Task: estimate the DFT (r2SCAN) result for AlSiCN [P3m1, No. 156] (biaxially strained by -3% in the (11-20) plane) (remark: without LO-TO splitting).
Answer: highest zone-center phonon frequency 851 cm⁻¹

Q: What does DFT (r2SCAN) give for LaNi2Ga2 [I4/mmm] (on the lattice of LaAg2Ga2) (remark: without LO-TO splitting)?
A: The highest zone-center phonon frequency is 201 cm⁻¹.

Q: What does DFT (PBEsol) give for Pb3CaTe4 [Cmmm, No. 65] (remark: without LO-TO splitting)?
A: The highest zone-center phonon frequency is 163 cm⁻¹.

Task: estimate the Stillinger-Weber (force field) result for Cd2HgZn3Te6 [P3m1, No. 156] (remark: without LO-TO splitting).
Answer: highest zone-center phonon frequency 268 cm⁻¹

Task: estimate the DFT (r2SCAN) result for CoNiCuSn2 [P3m1, No. 156] (biaxially strained by -1% in the (11-20) plane) (remark: without LO-TO splitting).
Answer: highest zone-center phonon frequency 272 cm⁻¹

Task: estimate the PBEsol+D3 result for InAl2As2Sb [P3m1] (remark: without LO-TO splitting).
Answer: highest zone-center phonon frequency 367 cm⁻¹

Task: estimate the PET-OMAD-S (machine-learned potential) result for LaCu2Al3 [P6/mmm, No. 191] (remark: without LO-TO splitting).
Answer: highest zone-center phonon frequency 395 cm⁻¹

Q: What does DFT (r2SCAN) give for beryllium peroxide (BeO2) [Pa-3, No. 205] (biaxially strained by +1% in the (001) plane) (remark: without LO-TO splitting)?
A: The highest zone-center phonon frequency is 958 cm⁻¹.

Task: estimate the hybrid DFT (HSE06) result for BaIr2BP [I4mm] (remark: without LO-TO splitting).
Answer: highest zone-center phonon frequency 524 cm⁻¹

Task: estimate the r²SCAN+D3(BJ)-ATM result for TiSi3C4 [Pmm2, No. 25] (biaxially strained by +0.5% in the (001) plane) (remark: without LO-TO splitting).
Answer: highest zone-center phonon frequency 849 cm⁻¹

Task: estimate the DFT (r2SCAN) result for K2SeCl4 [I4/mmm] (on the lattice of K2TeCl4) (remark: without LO-TO splitting).
Answer: highest zone-center phonon frequency 256 cm⁻¹

Q: What does DFT (PBEsol) give for MgRuZn [Imma, No. 74] (remark: without LO-TO splitting)?
A: The highest zone-center phonon frequency is 323 cm⁻¹.

Q: What does DFT (PBEsol) give for B2 rhodium aluminide (remark: without LO-TO splitting)?
A: The highest zone-center phonon frequency is 289 cm⁻¹.

Q: What does SevenNet-l3i5 (machine-learned potential) give for Ag2NaInBr4 [P2/m, No. 10] (at the lattice parameters of K2NaInBr4) (remark: without LO-TO splitting)?
A: The highest zone-center phonon frequency is 165 cm⁻¹.

Task: estimate the DFT-LDA result for CdGaAsTe [R3m] (remark: without LO-TO splitting).
Answer: highest zone-center phonon frequency 230 cm⁻¹

Task: estimate the hybrid DFT (HSE06) result for Cd5S3Te2 [I-4m2] (-1.5% uniaxial strain along [001]) (remark: without LO-TO splitting).
Answer: highest zone-center phonon frequency 263 cm⁻¹

Task: estimate the DFT (r2SCAN) result for W5Mo4 [C2/m, No. 12] (remark: without LO-TO splitting).
Answer: highest zone-center phonon frequency 270 cm⁻¹

Task: estimate the r²SCAN+D3(BJ) result for rubidium hexachlorozirconate (Rb2ZrCl6) [R-3, No. 148] (biaxially strained by +2.4% in the (11-20) plane) (remark: without LO-TO splitting).
Answer: highest zone-center phonon frequency 329 cm⁻¹

Q: What does DFT (PBEsol) give for Ba2IrO4 [I4/mmm, No. 139] (biaxially strained by -1% in the (110) plane) (remark: without LO-TO splitting)?
A: The highest zone-center phonon frequency is 601 cm⁻¹.

Q: What does DFT (PBEsol) give for Au2InSn [Pm] (remark: without LO-TO splitting)?
A: The highest zone-center phonon frequency is 142 cm⁻¹.

Task: estimate the DFT (PBEsol) result for Heusler TiCu2Al (biaxially strained by +1% in the (110) plane) (remark: without LO-TO splitting).
Answer: highest zone-center phonon frequency 297 cm⁻¹

Q: What does SevenNet-0 (machine-learned potential) give for PtNi3Ge2Si2 [Amm2, No. 38] (remark: without LO-TO splitting)?
A: The highest zone-center phonon frequency is 325 cm⁻¹.

Q: What does hybrid DFT (HSE06) give for TlTeS [Cmcm] (at 4.5 GPa) (remark: doubtful: it relaxed to a cell whose proportions differ from the given one's by over 8%; without LO-TO splitting)?
A: The highest zone-center phonon frequency is 260 cm⁻¹.

Task: estimate the HSE06+D3 result for AgAsCO [P21/m, No. 11] (remark: without LO-TO splitting).
Answer: highest zone-center phonon frequency 2023 cm⁻¹